Computed values

r²SCAN gives Tl2BaTa2O7 in I4/mmm, No. 139 an energy above hull of 0.0 meV/atom, a cohesive energy of 6.14 eV/atom, a density of 9.09 g/cm³ and a formation energy with spin-orbit coupling of -2.606 eV/atom.